r²SCAN+D3(BJ) predicts that V2Se3 in C2/m (+1.6% uniaxial strain along [010]) (remark: doubtful: the average over energy may be far from the value at the Fermi level itself, and can even change the other way) has a near-Fermi-level density of states (DOS, window half-width ≈ 0.2 eV) of 0.395 states/eV per atom.

PBEsol gives WCrNi in #74 (-2% equibiaxial strain in (010)) a near-Fermi-level density of states (DOS, window half-width ≈ 0.2 eV) of 1.090 states/eV per atom, an E$_{strain}$ of 14.59 meV per atom and a mean in-plane normal stress in the tension-positive convention of -9.707 GPa.

r2SCAN gives FePt$_{3}$Ni$_{3}$ in #160 a near-Fermi-level density of states (DOS, window half-width ≈ 0.2 eV) of 0.783 states/eV per atom, a DOS spin polarization near E$_{F}$ of -54.21 % and a maximum local spin moment of 3.063 μ_B.

MS1 gives AuPt$_{2}$CoGe$_{2}$ in #187 a near-Fermi-level density of states (DOS, window half-width ≈ 0.2 eV) of 0.573 states/eV per atom.

LDA (VWN) gives Ru9Ni in P-6m2 a near-Fermi-level density of states (DOS, window half-width ≈ 0.2 eV) of 0.919 states/eV per atom.

r2SCAN gives Nb3W3Ga2 in R32 (+0.5% biaxial strain in the (11-20) plane) a near-Fermi-level density of states (DOS, window half-width ≈ 0.2 eV) of 0.965 states/eV per atom.

LDA predicts that TiAgCuAl in #216 (lattice fixed to that of ScAgCuAl) has a near-Fermi-level density of states (DOS, window half-width ≈ 0.2 eV) of 0.513 states/eV per atom and a Fermi-surface average of v$_{F}$ of 4.228 10⁵ m/s.

SOGGA predicts that Pd$_{2}$AuAl in #123 has a near-Fermi-level density of states (DOS, window half-width ≈ 0.2 eV) of 0.316 states/eV per atom, a Fermi-surface average of v$_{F}$ of 8.203 10⁵ m/s, a G$_{H}$ of 57.06 GPa, an E$_{VRH}$ of 155.4 GPa, an elastic constant C$_{11}$ of 249.1 GPa and an elastic constant C$_{12}$ of 140.1 GPa.

In experiments on MnS (α, Fm-3m), the ordered moment is 5 μB (for Mn, low temperature, neutron diffraction). PBEsol+SOC predicts that manganese monosulfide in #136 (remark: not the ground state) has a near-Fermi-level density of states (DOS, window half-width ≈ 0.2 eV) of 0.448 states/eV per atom, a maximum local spin moment of 4.257 μ_B and a maximum on-site orbital magnetic moment (absolute value) of 0.003 μ_B.

LDA predicts that zinc(II) sulfide in #221 has a near-Fermi-level density of states (DOS, window half-width ≈ 0.2 eV) of 0.596 states/eV per atom and a Fermi-surface average of v$_{F}$ of 6.483 10⁵ m/s.

r2SCAN predicts that PdCoO$_{2}$ delafossite (+2% [0001] uniaxial strain) has a near-Fermi-level density of states (DOS, window half-width ≈ 0.2 eV) of 0.135 states/eV per atom, an E$_{strain}$ of 6.325 meV per atom and a uniaxial stress (tension positive) of 9.847 GPa.

HISS predicts that ordered ScCo$_{2}$Mg$_{0.5}$Zn$_{0.5}$ in #38 has a near-Fermi-level density of states (DOS, window half-width ≈ 0.2 eV) of 0.385 states/eV per atom.

r²SCAN+rVV10 predicts that Al$_{2}$CuInO$_{5}$ in #156 has a near-Fermi-level density of states (DOS, window half-width ≈ 0.2 eV) of 0.406 states/eV per atom, a DOS spin polarization near E$_{F}$ of -68.11 % and a maximum local spin moment of 0.109 μ_B.

r2SCAN gives CoTi$_{2}$S$_{4}$ in #12 (at a pressure of 2 GPa) a near-Fermi-level density of states (DOS, window half-width ≈ 0.2 eV) of 0.544 states/eV per atom.

r2SCAN gives MnCoZn2 in I4/mmm (at 6 GPa) a near-Fermi-level density of states (DOS, window half-width ≈ 0.2 eV) of 0.267 states/eV per atom, a Fermi-surface average of v$_{F}$ of 7.180 10⁵ m/s, a DOS spin polarization near E$_{F}$ of -9.87 %, a maximum local spin moment of 3.605 μ_B and a m$_{L}$ (most magnetic element) of 0.007 μ_B.

LDA gives Nb$_{3}$MoRu$_{2}$ in #123 (-1% equibiaxial strain in (001)) a near-Fermi-level density of states (DOS, window half-width ≈ 0.2 eV) of 0.812 states/eV per atom.